ordered Mg₂Al₁.₅Ga₀.₅Te₂Se₃ (Cm); HSE06+D3(BJ) (remark: doubtful: it includes the strain energy of another functional's geometry); ΔE_mix vs. P-3m1 Mg₂Ga₂Te₂Se₃ and P-3m1 Mg₂Al₂Te₂Se₃: 0.132 meV/atom